First-principles data

formula	symmetry	system	functional	remark	result
ordered Hf0.5Zr0.5O2	Pc	complex formed by a C dopant on an O site and the H interstitial, polar orthorhombic phase, Hf and Zr in alternate (001) planes, charge -3, at a 4-fold site of O, C1 symmetry, atom: the defect's C, with 2 Zr and 2 Hf as neighbours	DFT (r2SCAN)	the structure may be metastable in r2SCAN	single-atom (Einstein) wavenumber (stiffest axis, with all other atoms held) 781 cm-1; single-atom (Einstein) wavenumber (middle axis, with all other atoms held) 706 cm-1; single-atom (Einstein) wavenumber (softest axis, with all other atoms held) 651 cm-1
clean copper (111) surface	-	(cyclopentadienyl)tris(dimethylamido)hafnium adsorbed on a full inhibitor layer of hexanethiol (bound by HexSH → C6H13S* + ½ H2; 6.1 per nm²), less one molecule per cell,, cell footprint 1.48 nm², gas pressure set to 10 Pa	transition-state theory on optB88-vdW//r2SCAN+rVV10	not checked against measurements; with estimated vibrations	log10 of the equilibrium fractional coverage by the intact molecule, ignoring reactions (250 °C) -8.1
nickel monoaluminide (NiAl)	Pm-3m	B interstitial	DFT-PBEsol	not checked against measurements	formation energy relative to that of B's most stable site (extreme Ni-rich limit, where a native defect costs no energy) 1.92 eV; formation energy relative to that of B's most stable site (extreme Al-rich limit, where a native defect costs no energy) 1.21 eV; formation energy relative to that of B's most stable site (chemical potentials midway between their two extremes) 1.43 eV
protolysis reaction Al(CH3)2Cl(g) + HN(CH3)2(g) → Al(N(CH3)2)(CH3)2(g) + HCl(g)	-	-	collision-limit rate theory on CCSD(T)//ωB97X-D3(BJ)	the same calculation in ωB97M-V missed its lab check on rates; no saddle was found, and the real rate may be far lower; the pair may be trapped as a complex	log10 of an upper bound on the rate constant in cm³ molecule⁻¹ s⁻¹ (100 °C, high-pressure limit) -21.0; log10 of an upper bound on the rate constant in cm³ molecule⁻¹ s⁻¹ (200 °C, high-pressure limit) -18.9; log10 of an upper bound on the rate constant in cm³ molecule⁻¹ s⁻¹ (300 °C, high-pressure limit) -17.4; log10 of an upper bound on the rate constant in cm³ molecule⁻¹ s⁻¹ (400 °C, high-pressure limit) -16.4
F loss from SiHFClBr⁺ to give SiHClBr⁺ in the gas phase	-	-	ωB97M-V//ωB97X-D3(BJ)	not checked against measurements	dissociation energy at 0 K 3.28 eV
H–Si(100)(2×1) with one Si–H bond per dimer atom	-	O atom (in C2H5O; bonded to C, and to Si of the surface) of reacted MeCHO (turned into C2H5O (with H from the slab, on Si)), θ = 0.85 nm⁻²	r2SCAN+rVV10	other products may be lower	bond length O-C 1.43 Å; bond length O-Si (to the surface) 1.65 Å; height above the adsorbate-free surface's top heavy atom 1.6 Å
ruthenium (Ru)	P63/mmc	step edge parallel to [0001] between (10-10) terraces, one-layer step derived from non-reconstructed vicinal (6-1-50), 14.8 Å terraces capped by a narrowly spaced plane pair, second most energetically favorable edge termination at the PBEsol level, its lowest-coordination site being Ru with 5 nearest neighbors	DFT-PBEsol	the same calculation in r2SCAN+rVV10 missed its lab check	step formation energy per period 1150 meV; step formation energy per length 271.4 meV/Å
the aqueous equilibrium [Pd(NH2OH)(H2O)3]²⁺ + NH2OH ⇌ [Pd(NH2OH)2(H2O)2]²⁺ + H2O	-	ligand, in any protonation state: hydroxylamine	PBE0-D3(BJ)/SMD//B3LYP-D4 with 12 explicit outer waters	the same calculation in ωB97M-V/SMD missed its lab check; the method's mean absolute error on like measurements is 2.2 log units; a structure keeps a stray imaginary mode	log10 of the binding constant at 25 °C 10.7
a-In-Zn-O (cation ratio In:Zn = 5:1)	-	O atom (bonded to 3 In; to 3 In and 1 Zn without the defect; 1.63 Å from the defect) at interstitial H (charge -1; as a hydroxyl; nearest metals Zn at 2.5 Å, In at 2.6 Å, In at 2.8 Å, In at 2.9 Å and In at 2.9 Å)	LAK on r2SCAN geometries	such values missed their lab check; a learned potential made the glass; it may ionize in a larger cell; metals trap two of the electrons, and in HSE06 such forms are almost never as stable as charge +1; includes a lasting rearrangement of the glass	quadrupole coupling C_Q of ¹⁷O 4.17 MHz
(101)-oriented α-cristobalite SiO2 with a single-silanol surface concentration of 4.9 × 10¹⁴ cm⁻²	-	F atom (bonded to Al; accepting an H bond from O; one of 2 alike) of intact adsorbed AlF3, θ = 0.61 nm⁻²	r2SCAN+rVV10	-	bond length F-Al 1.67 Å; hydrogen-bond length from H to its acceptor (accepted from O) 1.75 Å; height above the adsorbate-free surface's top heavy atom 1.7 Å
molybdenum phosphide (MoP)	P-6m2	isolated 1.13 nm thick (11-20) slab, 7 atomic layers thick, [1-100] transport direction, T = 300 K	RPBE on rescaled r2SCAN geometries	not checked against measurements; functionals differ widely on its moments; very sensitive to the Fermi level	ballistic conductance per width 3.21 G₀/nm; ballistic conductance per cross-sectional area 0.218 ×10¹⁵ S/m²; ratio to the bulk's ballistic conductance per area 0.365; ratio to the bulk's conductivity (at the same constant relaxation time) 0.123
IGZO (InGaZnO4)	P2/m	Se dopant on an O site, ordered cation arrangement, at the O site with 1 Ga and 3 In nearest neighbours, mean distance 2.15 Å, net magnetization 0 μB in charge state +6 and 1 μB in charge state +5, metastable structure in charge state +6	DD-r2SCAN	it has rearranged away from the named sites; the same atoms are lower as another defect; one charge is never the lowest (negative U); an unsure charge correction	mass-weighted displacement ΔQ between the charge states (+6/+5) 8.56 amu^½ Å; largest displacement of an atom between the charge states (+6/+5) 0.88 Å
α-alumina	-	As dopant on an Al site, charge -1, spin 1/2, about C3 symmetry, nucleus: As with 3 O at 1.98 Å, part of the defect and with the most spin	PBEsol on HSE06 geometries	-	quadrupole coupling eQVzz/h of ⁷⁵As -348 MHz; net spin on the atom (in its Voronoi cell) 0.606 electrons
self-trapped holes (a peroxide at charge +2) in amorphous In-Ga-Zn oxide (In:Ga:Zn = 3:2:1)	-	on atoms within a few Å of an O site at the top of the valence band, originally bonded to Ga at 2.01 Å, In at 2.12 Å, In at 2.12 Å, Zn at 2.15 Å, Fermi level at the conduction band minimum, against the perfect film	DD-PBE0	a learned potential made the glass; not checked against measurements, and a related check on crystals missed; one site in one model	formation energy (charge +2) 4.18 eV
the gas-phase dissociative electron attachment e⁻ + BCl2Br → BClBr⁻ + Cl	-	-	r2SCAN-D4//ωB97X-D3(BJ)	not checked against measurements	thermochemical threshold energy at 0 K 3.66 eV
aluminum antimonide (AlSb)	F-43m	Mg dopant on an Al site, Δμi = 0 for all elements, relative to the elemental phases	rev-vdW-DF2 with HSE06 band edges	not checked against measurements	formation energy with Fermi level in mid gap 0.01 eV; most stable charge with Fermi level in mid gap -1 e
4H-silicon carbide	P63mc	Zn dopant on a Si site, Wyckoff 2b site, 4-fold coordinated by C, mean neighbour distance 1.89 Å	hybrid DFT (HSE06)	a charge may not be stable	zero phonon line (electron capture at charge -1) 1.90 eV; relaxation energy (electron capture at charge -1) 0.34 eV; mean phonon energy (electron capture at charge -1) 78 meV; lower bound on the Huang Rhys factor (electron capture at charge -1) 4.4; classical barrier to nonradiative capture (electron capture at charge -1) 1.79 eV; emission peak if radiative (electron capture at charge -1) 1.56 eV
Al(CH3CH(CH2)CH3)(acac) adsorbed on Al/Ir-terminated IrAl(110)	-	acac: acetylacetonate	rev-vdW-DF2	this method missed its lab check	formation energy (against Al(s), CH4(g), H2O(g) and H2(g)) 3.48 eV
the reaction Mo(NH3)F* → Mo(NH3)* + F* on Mo/N-terminated β-Mo2N(001)	-	-	rev-vdW-DF2	-	Mo-F distance in the transition state (breaking bond) 3.24 Å; magnitude of the transition state's imaginary frequency (rigid slab) 56 cm-1; net Bader charge on the adsorbate in the transition state -0.45 e; zero-point correction to the forward barrier -0.01 eV
an isolated pair of neutral Kr and Os atoms	-	lowest electronic state found, relative to the separate atoms	scalar-relativistic Hartree-Fock	not checked against measurements; lacks spin-orbit coupling, which matters here	interaction energy (3 Å apart) 0.516 eV; interaction energy (3.25 Å apart) 0.307 eV
isolated neutral Cl–Sr diatomic system	-	lowest state found, positive when the dipole vector (− to +) points toward Sr	scalar-relativistic r2SCAN	-	dipole moment (1.8 Å apart) 1.67 D; dipole moment (2 Å apart) 2.15 D; dipole moment (2.2 Å apart) 2.83 D
titanium monosilicide (TiSi)	Pnma	(111)-oriented surface, outer planes as cut: Ti/Si/Si/Ti at depths of 0.0/0.6/1.0/1.6 Å, axes: 6.5 × 3.6 × 5.0 Å	r2SCAN+rVV10//rev-vdW-DF2	not checked against measurements	surface energy 2.5 J/m2
wurtzite aluminum nitride	P63mc	complex formed by a Sc dopant on an Al site and the H interstitial, charge -1, Cs symmetry, local vibrational mode: the 3rd highest of 3	DFT (r2SCAN)	-	harmonic wavenumber 1298 cm-1; harmonic wavenumber (D in place of the defect's H) 956 cm-1
a-Si3N4 surface bearing 4.3 NH2 groups and 4.3 NH groups per nm²	-	reaction [CH3O3S]* + HfCp(NMe2)3 → NMe2* + [CH3O3S]Hf(C5H5)(NMe2)2 (HfCp(NMe2)3 = (cyclopentadienyl)tris(dimethylamido)hafnium) at a full inhibitor layer of methanesulfonic acid (bound by MeSO3H + NH2* → CH3SO3* + NH3; 3.4 per nm²), less one molecule per cell,, cell footprint 1.16 nm², gas pressure set to 10 Pa	transition-state theory on optB88-vdW//r2SCAN+rVV10	not checked against measurements; a higher saddle may lie on the way; an unconfirmed saddle; its edge-sharing tetrahedra may be unusually reactive; one patch of a glass that a learned potential made; the slab has a lower form; with estimated vibrations	log10 of the net rate per site in s⁻¹, ignoring competing reactions (150 °C) -29.6; log10 of the net rate per site in s⁻¹, ignoring competing reactions (250 °C) -24.7; log10 of the net rate per site in s⁻¹, ignoring competing reactions (350 °C) -21.4